compound & symmetry & system & functional & volume per atom [Å3/atom] \\
\hline
CdZn3S2Te2 & Pm & - & LDA & 23.8 \\
Be$_3$Zn$_3$S$_5$Se & P3m1 & biaxially strained by -1% in the (0001) plane & PET-MAD-S 1.6 (machine-learned potential) & 17.2 \\